Simulation summary

## hexagonal Ag2LaMg (space group P63/mmc)
HSE06 results
density of states within about 0.2 eV of the Fermi level: 0.663 states/eV per atom

## triclinic Ag2Au4Pd5(010) slab (space group P-1), 9.6-Å-thick slab
PBEsol results
density of states within about 0.2 eV of the Fermi level: 0.753 states/eV per atom

## tetragonal GaGeIr2La (space group P4/nmm)
r2SCAN+D3(BJ) results
density of states within about 0.2 eV of the Fermi level: 0.582 states/eV per atom

## CaAg3Ga3 (space group P21/m), (010) surface, 10.9 Å film
mBEEF results
density of states within about 0.2 eV of the Fermi level: 0.401 states/eV per atom

## cubic AlIrRhZn(110) slab (space group F-43m), 10.5-Å-thick slab
optB88-vdW results
density of states within about 0.2 eV of the Fermi level: 0.430 states/eV per atom

## tetragonal AuV8(110) slab (space group I4/mmm), 18.8-Å-thick slab
rev-vdW-DF2 results
density of states within about 0.2 eV of the Fermi level: 1.233 states/eV per atom

## CaRuIrSi2 (space group I-4m2), (100) surface, 8.2 Å film
PBEsol results
density of states within about 0.2 eV of the Fermi level: 0.583 states/eV per atom

## tetragonal PdTa5 (space group P4/mmm)
r²SCAN results
density of states within about 0.2 eV of the Fermi level: 0.922 states/eV per atom

## tetragonal SbTaTi(100) slab (space group I4/mmm), 6.0-Å-thick slab
HSE06 results
density of states within about 0.2 eV of the Fermi level: 0.642 states/eV per atom

## hexagonal Mg2RhSi(10-10) slab (space group P63/mmc), 10.8-Å-thick slab
HISS results
remark: doubtful
density of states within about 0.2 eV of the Fermi level: 0.309 states/eV per atom

## tetragonal Ge2NbRu3 (space group P4/mmm)
r2SCAN+SOC results
density of states within about 0.2 eV of the Fermi level: 0.551 states/eV per atom

## hexagonal Fe2Ge(10-10) slab (space group P-62m), 11.4-Å-thick slab
PBEsol results
density of states within about 0.2 eV of the Fermi level: 0.807 states/eV per atom
spin polarisation near the Fermi level: -56.98 %
largest spin moment on one atom: 2.542 μB

## CuIn2Ni2, thin (11-20)-oriented layer, slab thickness of about 8 Å, surface indexed in the ordered cell
r²SCAN results
density of states within about 0.2 eV of the Fermi level: 0.595 states/eV per atom

## orthorhombic Au2InSb(100) slab (space group Pmmn), 6.6-Å-thick slab
PBEsol results
density of states within about 0.2 eV of the Fermi level: 0.343 states/eV per atom

## monoclinic NbNi2Pt6(001) slab (space group C2/m), 11.5-Å-thick slab
r²SCAN results
density of states within about 0.2 eV of the Fermi level: 1.081 states/eV per atom

## monoclinic Ni2Pd3 (space group C2/c)
PBEsol results
density of states within about 0.2 eV of the Fermi level: 1.567 states/eV per atom
spin polarisation near the Fermi level: -77.50 %
shear modulus (Hill average): 69.75 GPa
Young's modulus (Hill average): 188.2 GPa
largest spin moment on one atom: 0.862 μB
Poisson's ratio (Hill average): 0.349